Calculations on MgCa₃C₄N₈ (space group R3̄m, no. 166) with PET-OMAD-S (machine-learned potential) yield an elastic stiffness constant C44 of 8.34 GPa, a max. Γ phonon freq. (computed cell) of 2074 cm⁻¹, an E_mix (ref. MgCN₂ and CaCN₂, both R3̄m) of 15.94 meV per atom and a Hill-averaged Poisson ratio of 0.367. With r²SCAN, we obtain for 2H-gallium(III) antimonide a ΔE relative to the ZB phase of 13.54 meV per atom. Calculations on SnInCu (space group R3̄m, no. 166) with r²SCAN yield an electronic density of states near the Fermi level (within about 0.2 eV) of 0.354 states/eV per atom, a ħω_p (directional average) of 7.334 eV, an unscreened plasma energy in the basal plane of 7.252 eV, a c-axis Drude plasma frequency of 7.496 eV, an orientation-averaged ρλ product of 11.08 10⁻¹⁶ Ω m² and a basal-plane ρλ of 11.19 10⁻¹⁶ Ω m². Calculations on SrPbF6 (space group Fm-3m) with r²SCAN (remark: doubtful) yield a mh* (harmonic average over directions) of 5.892 m_e. With PBEsol, we obtain for CaAuGe (space group P-6m2) (on the lattice of BaAuGe) a lowest zone-center optical phonon frequency (negative if imaginary) of 37.99 cm⁻¹. With GFN1-xTB (tight binding), we obtain for SnSi3 (space group P3m1) (+1.5% biaxial strain in the (0001) plane) a volume per atom of 24.6 A^3/atom. Calculations on InHgKBr₆ (space group P312, no. 149) with PBEsol+D3(BJ) (remark: doubtful) yield a mh* (harmonic average over directions) of 3.437 m_e. With rVV10, we obtain for GaBiO₂S (space group P4mm, no. 99) a lowest zone-center optical phonon frequency (negative if imaginary) of 104.5 cm⁻¹. Calculations on PtLaO₄ (space group P1̄, no. 2) (at the lattice parameters of LaNiO₄) with r²SCAN (remark: doubtful: the cells may be in different spin or electronic states, so their differences needn't come from the stated change) yield an electronic density of states near the Fermi level (within about 0.2 eV) of 0.703 states/eV per atom. With GFN1-xTB (tight binding), we obtain for Al4NP3 (space group P3m1) a bulk modulus of 73 GPa. Calculations on Zn₄CuIr₂ (space group Cmmm, no. 65) with r²SCAN yield an electronic density of states near the Fermi level (within about 0.2 eV) of 0.231 states/eV per atom. With PET-MAD-S 1.6 (machine-learned potential), we obtain for TaHf₂N₂ (space group R3m, no. 160) a volume per atom of 13.3 A^3/atom.